First-principles data

1. amorphous InGaZnO<sub>4</sub> with a low mass density of 5.53 g cm⁻³, Zn atom (neighbours O at 1.96, 1.99, 2.02 and 2.04 Å; nearest metal In at 2.99 Å; 2.67 Å from the defect) at interstitial H (charge +1; as a hydroxyl; nearest metals Zn at 2.4 Å, Zn at 2.5 Å, Zn at 2.7 Å, In at 3.1 Å and Ga at 3.4 Å): LAK on r²SCAN geometries (remark: such values missed their lab check; a learned potential made the glass; includes a lasting rearrangement of the glass) quadrupole coupling C_Q of ⁶⁷Zn 10.9 MHz, field-gradient asymmetry η 0.83
2. In-Ga-Zn oxide (amorphous, 1:4:1 metal atomic ratio), Zn atom (bonded to 4 O; 3.34 Å from the defect) at an O vacancy (charge 0; the missing O was bonded to 3 Ga; nearest metals Ga at 1.6 Å, Ga at 1.7 Å, Ga at 2.4 Å, Ga at 2.8 Å and Ga at 3.2 Å): HSE06 on r²SCAN geometries (remark: such values missed their lab check; a learned potential made the glass) quadrupole coupling C_Q of ⁶⁷Zn 18.7 MHz
3. In-Ga-Zn oxide (amorphous, 1:1:4 metal atomic ratio), Zn atom (bonded to 4 O; 3.43 Å from the defect) at an O vacancy holding two H (charge +2; as one H on metal and a hydroxyl; the missing O was bonded to 1 Ga and 2 Zn; nearest metals Ga at 1.8 Å, Zn at 1.9 Å, Zn at 2.9 Å, Ga at 3.3 Å and Zn at 3.4 Å): LAK on r²SCAN geometries (remark: such values missed their lab check; a learned potential made the glass) quadrupole coupling C_Q of ⁶⁷Zn -17.2 MHz
4. In-Ga-Zn oxide (amorphous, 1:3:6 metal atomic ratio), Zn atom (bonded to 4 O; 2.46 Å from the defect) at interstitial H (charge +1; as a hydroxyl; nearest metals Zn at 2.4 Å, Zn at 2.5 Å, Zn at 2.7 Å, Ga at 2.9 Å and In at 2.9 Å): HSE06 on r²SCAN geometries (remark: such values missed their lab check; a learned potential made the glass) quadrupole coupling C_Q of ⁶⁷Zn 14.1 MHz
5. In-Ga-Zn oxide (amorphous, 3:1:2 metal atomic ratio), Zn atom (bonded to 4 O at 1.89 to 2.16 Å), defect-free, quenched sample 7: r²SCAN with semicore states (remark: such values missed their lab check; a learned potential made the glass; the sign means little, as η is near 1) quadrupole coupling C_Q of ⁶⁷Zn -30.5 MHz
6. amorphous In-Ga-Zn oxide (In:Ga:Zn = 1:1:2), Zn atom (bonded to 4 O; 3.58 Å from the defect) at an O vacancy holding one H (charge +1; as H on metal; the missing O was bonded to 1 In, 1 Ga and 2 Zn; nearest metals Zn at 1.6 Å, In at 2.0 Å, Ga at 2.5 Å, Zn at 3.1 Å and Zn at 3.3 Å): HSE06 on r²SCAN geometries (remark: such values missed their lab check; a learned potential made the glass; includes a lasting rearrangement of the glass) quadrupole coupling C_Q of ⁶⁷Zn 17.4 MHz
7. In-Ga-Zn oxide (amorphous, 2:1:3 metal atomic ratio), Zn atom (bonded to 4 O; 3.81 Å from the defect) at an O vacancy (charge 0; the missing O was bonded to 1 In, 2 Ga and 1 Zn; nearest metals Ga at 1.5 Å, In at 1.9 Å, Zn at 2.0 Å, Ga at 2.4 Å and In at 3.2 Å): LAK on r²SCAN geometries (remark: such values missed their lab check; a learned potential made the glass; the sign means little, as η is near 1) quadrupole coupling C_Q of ⁶⁷Zn -14.4 MHz
8. Ga-Zn-O in the amorphous phase (Ga:Zn at. ratio 1:2), Zn atom (neighbours O at 1.91, 1.93 and 2.03 Å; H at 1.60 Å; nearest metal Zn at 2.61 Å; 1.6 Å from the defect) at interstitial H (charge -1; as H on metal; nearest metals Zn at 1.6 Å, Zn at 1.6 Å, Zn at 2.6 Å, Zn at 2.8 Å and Zn at 3.5 Å): r2SCAN (remark: such values missed their lab check; a learned potential made the glass; usually not the lowest form at this charge; includes a lasting rearrangement of the glass) quadrupole coupling C_Q of ⁶⁷Zn 25.6 MHz, field-gradient asymmetry η 0.29
9. In-Ga-Zn oxide (amorphous, 5:1:6 metal atomic ratio), Zn atom (bonded to 4 O at 1.95 to 2.04 Å) (the lower in coupling of 2 such), defect-free, quenched sample 4: r²SCAN with semicore states (remark: such values missed their lab check; a learned potential made the glass) quadrupole coupling C_Q of ⁶⁷Zn 11.4 MHz
10. In-Zn-O in the amorphous phase (In:Zn at. ratio 1:3), Zn atom (bonded to 4 O; 2.92 Å from the defect) at interstitial H (charge +1; as a hydroxyl; nearest metals Zn at 2.5 Å, In at 2.6 Å, Zn at 2.6 Å, Zn at 2.6 Å and Zn at 2.6 Å): HSE06 on r²SCAN geometries (remark: such values missed their lab check; a learned potential made the glass) quadrupole coupling C_Q of ⁶⁷Zn 18.3 MHz
11. In-Ga-Zn oxide (amorphous, 5:1:3 metal atomic ratio), Zn atom (with a share of the trapped electrons; neighbours O at 1.98, 2.02 and 2.09 Å; nearest metal In at 2.64 Å; 2.36 Å from the defect) at interstitial H (charge -1; as a hydroxyl; nearest metals Zn at 2.4 Å, Zn at 2.5 Å, In at 2.5 Å, In at 2.9 Å and In at 3.3 Å): LAK on r²SCAN geometries (remark: such values missed their lab check; a learned potential made the glass; it may ionize in a larger cell; metals trap two of the electrons, and in HSE06 such forms are almost never as stable as charge +1; includes a lasting rearrangement of the glass) quadrupole coupling C_Q of ⁶⁷Zn -18.8 MHz, field-gradient asymmetry η 0.20
12. Ga-Zn-O in the amorphous phase (Ga:Zn at. ratio 1:5), Zn atom (bonded to 4 O; to 5 O without the defect; 4.00 Å from the defect) at interstitial H (charge -1; as H on metal; nearest metals Zn at 1.6 Å, Zn at 1.7 Å, Zn at 3.2 Å, Zn at 3.2 Å and Zn at 3.2 Å): HSE06 on r²SCAN geometries (remark: such values missed their lab check; a learned potential made the glass; usually not the lowest form at this charge; the sign means little, as η is near 1) quadrupole coupling C_Q of ⁶⁷Zn -43.6 MHz
13. In-Ga-Zn oxide (amorphous, 3:2:1 metal atomic ratio), Zn atom (bonded to 5 O at 2.01 to 2.16 Å), defect-free, quenched sample 1: LAK on r²SCAN geometries (remark: such values missed their lab check; a learned potential made the glass) quadrupole coupling C_Q of ⁶⁷Zn -12.4 MHz
14. In-Ga-Zn oxide (amorphous, 2:1:1 metal atomic ratio), Zn atom (bonded to 4 O at 1.93 to 2.02 Å), defect-free, quenched sample 2: HSE06 on r²SCAN geometries (remark: such values missed their lab check; a learned potential made the glass) quadrupole coupling C_Q of ⁶⁷Zn -17.8 MHz
15. amorphous In-Ga-Zn oxide (In:Ga:Zn = 1:3:2), Zn atom (bonded to 5 O at 1.93 to 2.16 Å), defect-free, quenched sample 2: r²SCAN with semicore states (remark: such values missed their lab check; a learned potential made the glass) quadrupole coupling C_Q of ⁶⁷Zn 8.9 MHz
16. amorphous In-Zn oxide (In:Zn = 1:1), Zn atom (neighbours O at 1.96, 1.97 and 1.98 Å; H at 1.76 Å; nearest metal Zn at 2.76 Å; 1.76 Å from the defect) at an O vacancy holding one H (charge +1; as H on metal; the missing O was bonded to 1 In and 3 Zn; nearest metals Zn at 1.7 Å, In at 2.2 Å, Zn at 2.4 Å, Zn at 2.5 Å and In at 3.3 Å): LAK on r²SCAN geometries (remark: such values missed their lab check; a learned potential made the glass) quadrupole coupling C_Q of ⁶⁷Zn 10.6 MHz, field-gradient asymmetry η 0.68
17. In-Ga-Zn oxide (amorphous, 4:2:3 metal atomic ratio), Zn atom (bonded to 4 O at 1.94 to 2.00 Å), defect-free, quenched sample 5: r2SCAN (remark: such values missed their lab check; a learned potential made the glass) quadrupole coupling C_Q of ⁶⁷Zn -15.3 MHz, field-gradient asymmetry η 0.22
18. In-Ga-Zn oxide (amorphous, 4:1:1 metal atomic ratio), Zn atom (neighbours O at 1.90, 1.97 and 2.01 Å; H at 1.65 Å; nearest metal Ga at 2.89 Å; 1.65 Å from the defect) at interstitial H (charge -1; as H on metal; nearest metals Zn at 1.7 Å, Ga at 1.7 Å, Zn at 2.3 Å, Zn at 2.7 Å and Ga at 3.1 Å): HSE06 on r²SCAN geometries (remark: such values missed their lab check; a learned potential made the glass; usually not the lowest form at this charge) quadrupole coupling C_Q of ⁶⁷Zn -18.8 MHz, field-gradient asymmetry η 0.72
19. In-Ga-Zn oxide (amorphous, 2:1:2 metal atomic ratio), Zn atom (bonded to 4 O; 2.73 Å from the defect) at interstitial H (charge +1; as a hydroxyl; nearest metals In at 2.5 Å, Zn at 2.7 Å, In at 2.8 Å, Ga at 2.9 Å and In at 3.1 Å): r2SCAN (remark: such values missed their lab check; a learned potential made the glass) quadrupole coupling C_Q of ⁶⁷Zn -23.1 MHz, field-gradient asymmetry η 0.79
20. In-Zn-O in the amorphous phase (In:Zn at. ratio 1:5), Zn atom (bonded to 4 O at 1.92 to 2.04 Å), defect-free, quenched sample 1: r2SCAN (remark: such values missed their lab check; a learned potential made the glass) quadrupole coupling C_Q of ⁶⁷Zn -21.0 MHz, field-gradient asymmetry η 0.42
21. In-Ga-Zn oxide (amorphous, 2:2:1 metal atomic ratio), Zn atom (bonded to 4 O at 1.89 to 2.06 Å), defect-free, quenched sample 5: LAK on r²SCAN geometries (remark: such values missed their lab check; a learned potential made the glass; the sign means little, as η is near 1) quadrupole coupling C_Q of ⁶⁷Zn -23.0 MHz
22. amorphous In-Zn oxide (In:Zn = 1:2), Zn atom (bonded to 4 O; 3.97 Å from the defect) at interstitial H (charge +1; as a hydroxyl; nearest metals Zn at 2.4 Å, Zn at 2.6 Å, Zn at 2.6 Å, In at 2.7 Å and Zn at 2.8 Å): HSE06 on r²SCAN geometries (remark: such values missed their lab check; a learned potential made the glass) quadrupole coupling C_Q of ⁶⁷Zn 21.3 MHz